According to DFT-r2SCAN, orthorhombic Fe6AlGa intermetallic (Amm2, orthorhombic) (remark: doubtful: it includes the strain energy of another functional's geometry) has an enthalpy of mixing ΔH_mix from the P63/mmc end members Fe3Ga and Fe3Al of 2.803 meV atom⁻¹.